* FeGaIn (Pmmm): r2SCAN meta-GGA net magnetization 0.6 μB per atom
* UPt2Sn (P63/mmc), +1.6% biaxial strain in the (0001) plane: r2SCAN meta-GGA (remark: doubtful: the cell isn't fully relaxed) net magnetization 0.5 μB per atom